First-principles data

## CO2 (space group P42/mnm), at 4 GPa
LDA results
calculated lowest direct bandgap: 6.993 eV

## HfPd₆Ge₆ (space group P6/mmm, no. 191)
PET-OMat-S (machine-learned potential) results
min. optical phonon freq. at Γ (imag. as negative): -84.68 cm-1

## Mg₂AgBr₅ (space group Cmcm, no. 63)
PBE0-1/3 results
calculated lowest direct bandgap: 5.128 eV

## SnCd₂STe₂ (space group Imm2, no. 44)
vdW-DF2 results
remark: doubtful: it includes the strain energy of another functional's geometry
formation energy: -0.29 eV/atom

## MgZrPd₂ (space group Fm-3m, no. 225)
HSE03 results
bulk modulus: 128 GPa

## Ti₃S₃SeTe₂ (space group Cm, no. 8)
HSE06+D3(BJ) results
calculated lowest direct bandgap: 0.799 eV

## Ba₃C (space group Cmme, no. 67)
r²SCAN results
crystallographic density Dx: 4.231 g cm⁻³
average nearest-neighbor distance: 3.011 angstrom
lattice constant a: 7.149 angstrom
lattice parameter b: 22.92 angstrom
length of lattice vector c: 4.063 angstrom
⟨d⟩ from the C site to its 4 NNs: 2.693 angstrom

## C₁₄H₁₆Cl₂N₂O₆ (space group P-1, no. 2)
HSE06+D3(BJ) results
calculated lowest direct bandgap: 2.491 eV

## Tl2RhCl2Br4 (space group C2/m)
MACE-MPA-0 (machine-learned potential) results
volume: 31.8 Å3/atom

## SiBi₄Se₇ (space group P-3m1, no. 164)
LDA results
calculated lowest direct bandgap: 0.297 eV

## MoPdSi (space group Pnma, no. 62)
r²SCAN results
formation energy: -0.37 eV/atom

## corundum-type V2O3 (space group R-3c), +1% biaxial strain in the (11-20) plane
HSE results
largest local spin magnetic moment μ_spin: 1.898 μB
experiment: unstrained V2O3 (R-3c): ordered moment 1.2 μB (for V)